Computed values

At the HSE06 level, SbO(AsO4) (No. 19) shows a computed least direct gap of 4.09 eV and a computed band gap with spin-orbit coupling of 4.07 eV.

At the r2SCAN0 level, LiAc3MnO6 (No. 167) shows a computed least direct gap of 5.31 eV, a density of 8.91 g/cm³ and an energy above competing phases of 39 meV/atom.

At the HSE06 level, zirconium ditelluride (No. 62) shows a computed least direct gap of 0.82 eV and a computed band gap with spin-orbit coupling of 0.52 eV.

According to HSE06, MgZnGaS3Cl (No. 6) has a computed least direct gap of 2.40 eV, a density of 3.13 g/cm³ and an energy above competing phases of 42 meV/atom.

At the HSE06 level, SrLaMgSbO6 (No. 7) shows a computed least direct gap of 5.58 eV and a computed band gap with spin-orbit coupling of 5.45 eV.

According to HSE06, CuPSe2 (No. 60) has a computed least direct gap of 1.65 eV and a computed band gap with spin-orbit coupling of 1.22 eV.

At the HSE06 level, AcB3O6 (No. 15) shows a computed least direct gap of 7.22 eV.

According to HSE06, Li4CdGe2Te2Se5 (No. 9) has a computed least direct gap of 2.66 eV and a computed band gap with spin-orbit coupling of 2.31 eV.

According to HSE06, NaLaTiO4 (P4/nmm) has a computed least direct gap of 4.37 eV and a computed band gap with spin-orbit coupling of 4.24 eV.

According to r2SCANh, Cd4Te3S (No. 25) has a computed least direct gap of 1.43 eV, a density of 5.55 g/cm³ and an energy above competing phases of 25 meV/atom.

At the HSE06 level, SnGe4 (I41/a) shows a computed least direct gap of 0.30 eV and a computed band gap with spin-orbit coupling of 0.17 eV.

At the HSE06 level, BaSrInTaO6 (No. 82) shows a computed least direct gap of 5.90 eV.